First-principles data

Task: estimate the r2SCAN result for iridium-193 Mössbauer spectra of Y₂CoIrSi₄ in Amm2, No. 38.
Answer: isomer shift against Ir metal (Ir) 1.06 mm/s

Q: What does r2SCAN give for MgAuZn₂ in I-4m2, No. 119?
A: The interband ε2 (3 eV) is 7.0 and the interband ε2 (5 eV) is 2.5.

Task: estimate the r2SCAN+rVV10 result for CuAuAl2Te4 in Pmn21.
Answer: distance to the next valence band 0.25 eV

Q: What does r2SCAN+U give for Ba₂Cu₂IrO₆ in C2/m, No. 12?
A: The largest spin moment within a sphere is 0.94 μB.

Task: estimate the r2SCAN shifted to the HSE06 gap + spin-orbit coupling result for TlAgI₂ in I4/mcm, No. 140.
Answer: refractive index at long wavelengths 2.55, electronic permittivity 6.48, refractive index at 589 nm 2.83, birefringence at long wavelengths 0.052, birefringence at 589 nm 0.047 and onset of direct absorption at 1 per μm 2.13 eV

Q: What does r2SCAN give for Hf₂NiZnN in P4/nmm, No. 129?
A: The states at Fermi level with spin-orbit coupling is 0.35 per eV per atom and the cohesive energy with spin-orbit coupling is 5.51 eV/atom.

Task: estimate the r2SCAN result for Mg₇Sn in I4/mmm, No. 139.
Answer: nearest neighbours (Mg–Mg) 3.15 Å and nearest neighbours (Mg–Sn) 3.16 Å

Q: What does r2SCAN+rVV10 give for arsenolite (As₄O₆) in Fd-3m, No. 227?
A: The mean Bader basin volume (As) is 18.9 Å³ and the mean Bader basin volume (O) is 13.8 Å³.

Q: What does r2SCAN+rVV10 give for Rb2ErInBr6 in P21/c?
A: The volume is 36.0 Å³ per atom.

Q: What does r2SCAN give for La₂Pd₄AlSn₃ in P-4m2, No. 115?
A: The resistivity times mean free path along worst axis is 25.0 ×10⁻¹⁶ Ω m².

Task: estimate the r2SCAN result for Ca₂Rh₅SnSi₂ in P4/mbm, No. 127.
Answer: states at the Fermi level 0.22 per eV per atom

Q: What does r2SCAN give for MnGa₂Se₄ in I-42m, No. 121?
A: The mean Bader charge (Mn) is 1.12 e, the mean Bader charge (Ga) is 1.08 e and the mean Bader charge (Se) is -0.82 e.

Task: estimate the r2SCAN result for NaClO3 in P213.
Answer: bulk over shear modulus 1.95, longitudinal sound speed 4.51 km/s, transverse sound speed 2.49 km/s, mean sound speed 2.77 km/s, Debye temperature 343 K and minimum lattice thermal conductivity 0.91 W/(m K)
As measured, NaClO3 (P213) has a longitudinal speed of sound of 4.209 km/s (cubic, 298 K, Hill average of single-crystal constants, resonance), a transverse speed of sound of 2.358 km/s (cubic, 298 K, Hill average of single-crystal constants, ultrasonic pulse) and a Debye temperature of 322.3 K (cubic, 298 K, from elastic constants, Hill average, from room-temperature elastic constants, ultrasonic pulse).

Q: What does r2SCAN+U+rVV10 give for Ra₂VCl₆ in P2₁/c, No. 14?
A: The net magnetic moment is 0.00 μB per atom.

Q: What does r2SCAN give for Mn₂TeSe₂ in Immm, No. 71?
A: The states at Fermi level with spin-orbit coupling is 0.38 per eV per atom.

Q: What does r2SCAN+rVV10 give for Fr₂Mg₂S₃ in C2/m, No. 12?
A: The mean electron effective mass is 0.28 electron masses.

Task: estimate the r2SCAN result for Sr₄Au₃In in Pmm2, No. 25.
Answer: unscreened plasma energy of free electrons 3.23 eV, least unscreened plasma energy over polarisations 2.43 eV, lowest plasmon 2.51 eV, width of clear window above plasmon 0.00 eV, plasmonic quality −ε1/ε2 at 633 nm 0.77 and sunlight absorbed by an opaque piece 40 %

Task: estimate the r2SCAN+rVV10 shifted to the HSE06 gap result for K₂LiBaBr₅ in Cmc2₁, No. 36.
Answer: refractive index at long wavelengths 1.75, electronic permittivity 3.06, refractive index at 589 nm 1.78, birefringence at long wavelengths 0.015, birefringence at 589 nm 0.015 and Abbe number 35

Q: What does r2SCAN give for Cm(OH)₂Br in P2₁/m, No. 11?
A: The electron mass (at 5° from a) is 41 m_e.

Q: What does r2SCAN give for LaAgIn₂ in Cmcm, No. 63?
A: The bulk modulus is 64 GPa.

Task: estimate the r2SCAN result for BaMg₁₀Ag₂ in Fmmm, No. 69.
Answer: mean Bader charge (Ba) 1.01 e and mean Bader charge (Ag) -2.48 e

Q: What does r2SCAN give for Sc₂N in P6₃mc, No. 186?
A: The colour CIELAB (L*) is 63, the colour CIELAB (a*) is 1, the colour CIELAB (b*) is 7 and the colour CIELAB (C*) is 7.

Task: estimate the r2SCAN+rVV10 result for AgTeO2F in P21/m.
Answer: density 6.09 g/cm³

Task: estimate the r2SCAN result for LaAu2Al2 in I4/mmm.
Answer: colour CIELAB (L*) 80, colour CIELAB (a*) -4, colour CIELAB (b*) 7 and colour CIELAB (C*) 8